monoclinic ZrNa2S3 (space group C2/m), temperature: 300, mass of: Na, mass: 39.1 | Boltzmann equation in r2SCAN, with Na's mass set to 39.1 | average lattice thermal conductivity at 300 K (BTE, r2SCAN) with the atomic mass of one element changed 2.08 W/m·K | r2SCAN Boltzmann-transport lattice thermal conductivity κ_l along the best-conducting direction at 300 K after mass substitution on one element 2.53 W/m·K | minimum over directions of the lattice thermal conductivity κ_l at 300 K from r2SCAN Boltzmann transport with mass substitution on one element 1.57 W/m·K | ratio of κ_ph along the most conductive direction to that along the least conductive at 300 K with one element assigned a different mass (Boltzmann transport, r²SCAN meta-GGA) 1.61 | mean phonon thermal conductivity of the isotopically pure crystal at 300 K from the Boltzmann transport equation in r2SCAN, with the mass of one element altered 2.08 W/m·K | r²SCAN BTE mode-averaged phonon linewidth normalized by frequency at 300 K with mass substitution on one element 3.30 %
olivine-type SnCa2S4, temperature: 300, mass of: Ca, mass: 24.3 | Boltzmann equation in r2SCAN, with Ca's mass set to 24.3 | average lattice thermal conductivity at 300 K (BTE, r2SCAN) with the atomic mass of one element changed 3.98 W/m·K | r2SCAN Boltzmann-transport lattice thermal conductivity κ_l along the best-conducting direction at 300 K after mass substitution on one element 4.76 W/m·K | minimum over directions of the lattice thermal conductivity κ_l at 300 K from r2SCAN Boltzmann transport with mass substitution on one element 3.06 W/m·K | ratio of κ_ph along the most conductive direction to that along the least conductive at 300 K with one element assigned a different mass (Boltzmann transport, r²SCAN meta-GGA) 1.56 | mean phonon thermal conductivity of the isotopically pure crystal at 300 K from the Boltzmann transport equation in r2SCAN, with the mass of one element altered 4.05 W/m·K | r²SCAN BTE mode-averaged phonon linewidth normalized by frequency at 300 K with mass substitution on one element 1.52 %